Simulation summary

- ordered GaTe0.25Se0.75 (P3m1), P substitutional on Se (P_Se) (site 2 of 3), sublattice concentration 1/12: PBE+D3(BJ) a-axis lattice constant 3.845 Å, length of lattice vector c 15.97 Å, average bond length at the dopant site (3 nearest neighbors) 2.345 Å, relative change in mean atomic volume -1.825 %
- (010)-oriented KLaAl8 surface (C2/m), 6.6 Å thick: PBE surface energy per unit area 0.8 J/m2
- Sn2SiGe3 (Cm), (010) surface, 4.3 Å film, hydrogen-capped: PBE E_vac − E_CBM 3.3 eV
- YScIn2N4 (Pmm2): PBEsol bulk elastic modulus 181 GPa
- (0001)-oriented Na3As-type trisodium phosphide surface, 17.7 Å thick: HSE03 ionization potential (IP) 2.9 eV
- TaMoN2 (P-3m1): PET-OMat-S (machine-learned potential) G_Hill 205.1 GPa, modulus of elasticity (Hill average) 512.7 GPa, C11 523.5 GPa, C12 214.4 GPa, C13 226.8 GPa, C33 724.4 GPa
- InGaS3 (R32), neutral Ga-on-In antisite defect (Ga_In), 30-atom supercell: PBE mean radial displacement of the defect's first coordination shell (positive outward) -0.102 Å, maximum host-atom displacement 0.127 Å
- (10-11)-oriented hexagonal lanthanum(III) oxide surface, 8.9 Å thick: r²SCAN+rVV10 E_vac − E_CBM 0.8 eV [observed: La2O3 (P-3m1): electron affinity 1.9 eV]
- (11-20)-oriented ordered SnSe0.5Te0.5 surface (R-3m), 6.5 Å thick: SevenNet-l3i5 (machine-learned potential) surface energy per unit area 0.4 J/m2
- W2MoGeSi5 (Cm): PBEsol a-axis lattice constant 12.05 Å, lattice parameter b 4.556 Å, length of lattice vector c 4.553 Å, calculated density 9.156 g/cc, average distance from each atom to its closest neighbor 2.593 Å, interaxial angle β in the conventional cell 100.9 degrees
- BaCaCu4O4 (I-4m2): PBE (remark: doubtful: the cell and its end members may not have kept one structure) energy of mixing ΔE_mix (reference states: CaCu2O2 and BaCu2O2, both in space group I41/amd) 23.66 meV/atom
- ordered Ta0.5Nb0.5P (Imm2): PET-MAD-S 1.6 (machine-learned potential) bulk elastic modulus 170 GPa
- HfPtSi (F-43m), neutral Hf vacancy (V_Hf), 24-site supercell, all Δμ = 0 relative to the elemental phases: PET-OMat-S (machine-learned potential) E_form 4.5 eV
- (100)-oriented ordered Sc0.6In0.4N surface (C2/m), 14.0 Å thick: rev-vdW-DF2 (remark: doubtful: it includes the strain energy of another functional's geometry) surface energy per unit area 3.1 J/m2
- (110)-oriented FeGa surface (Pm-3m), 8.1 Å thick: r2SCAN average distance from each atom to its closest neighbor 2.604 Å, distance between the top and bottom atomic planes of the slab 7.252 Å, minimum distance between any two atoms 2.595 Å
- Ti4AgCu (P4/mmm): optB88-vdW (remark: doubtful: it includes the strain energy of another functional's geometry) E_form -0.1 eV atom⁻¹
- (11-20)-oriented SnGeSeTe surface (R3m), 4.2 Å thick: rev-vdW-DF2 ionization potential (IP) 4.8 eV
- TlGa3Al4 (R-3m): PBEsol (remark: doubtful: the cell and its end members may not have kept one structure) energy of mixing ΔE_mix (reference states: GaAl and TlAl, both in space group R-3m) 52.20 meV/atom
- strontiofluorite (strontium difluoride), (311) face, 10.6 Å thick: r2SCAN surface energy per unit area 1.0 J/m2 [observed: SrF2 (fluorite, Fm-3m): surface energy 0.26 J/m² (controlled cleavage)]
- CaGa2P2 (P63/mmc), (11-20) surface, 7.7 Å film: HSEsol calculated Eg^dir 1.038 eV
- In3Al3AsSb5 (Pmm2), Ga substitutional on In (Ga_In) (site 3 of 3), sublattice concentration 1/6: r2SCAN a-axis lattice constant 4.413 Å, lattice parameter b 4.422 Å, length of lattice vector c 18.73 Å, average bond length at the dopant site (4 nearest neighbors) 2.597 Å, relative change in mean atomic volume -1.658 %
- (010)-oriented Sb2SSeTe surface (P21/m), 8.1 Å thick: PBE ionization potential (IP) 4.9 eV
- (100)-oriented PbFCl-type BaFI surface, 11.5 Å thick: PBEsol calculated E_gap 3.7 eV
- Rb4FeSbCl12 (P4/mmm), neutral Cl vacancy (V_Cl) (site 2 of 4), 36-atom supercell: PBE N(E) within ~0.4 eV of EF 0.240 states/eV per atom, net spin magnetic moment per cell 9.005 Bohr magnetons, maximum atom-resolved spin moment 3.746 Bohr magnetons